DFT results

r2SCAN+rVV10 predicts that the etch step PF3(g) → F (on 1 Ga) + PF2 (on 1 As) (PF3 breaking its P-F bond) on (110) face of GaAs with no preadsorbed species (1.35 nm² cell) has a fluorine–phosphorus separation in the transition state for the bond that breaks of 2.47 Å.